Calculated properties

At the r²SCAN level, V2Fe2Co (Cmcm) shows a magnetic moment on the cobalt atom of 1.72 μ_B. At the r²SCAN level, C40H24N6O8Zn2 (P-1, no. 2) shows a band gap Eg neglecting spin-orbit coupling (r2SCAN) of 2.92 eV. According to r²SCAN, RuNb3S6 (P6_322, no. 182) has an unsigned quadrupole coupling constant (QCC) of S of 8.06 MHz and a highest nuclear quadrupole resonance frequency of sulfur of 4.05 MHz. According to r²SCAN, SrYCu2O5 (P4/mmm) has a dE_g/dP of -5.4 meV/GPa, a computed band gap volume deformation potential of 0.76 eV, a computed aV (lowest direct gap) of -0.67 eV, a slope of ln(magnetic moment) vs. ln(volume) of 0.72 and an incompressibility K of 141 GPa. According to r²SCAN, Er2FeSi2 (C2/m, no. 12) has an average QTAIM charge of Er of 1.47 e, an average QTAIM charge of Fe of -0.39 e and an average QTAIM charge of Si of -1.27 e. At the r²SCAN level, Y2RhAg (P4/mmm) (remark: metallic, and in good metals electrons carry most of the heat) shows a B/G of 3.08, a longitudinal sound velocity of 4.14 km s⁻¹, a vt of 1.97 km s⁻¹, a Debye-averaged speed of sound of 2.22 km s⁻¹, a Debye temperature (ΘD) of 236 K and a glass limit of κ_lat of 0.57 W m-1 K-1. According to r²SCAN+rVV10, K4La3US8 (R-3m, no. 166) has a convex hull distance ΔE_hull of 4 meV atom⁻¹, a cohesive energy of 5.03 eV atom⁻¹, a density of 3.92 g cm⁻³ and an E_form (SOC) of -2.088 eV atom⁻¹. At the r²SCAN level, RhIr5Ga6 (Cmmm) shows a density of states at the Fermi level with spin-orbit coupling of 0.31 per eV per atom.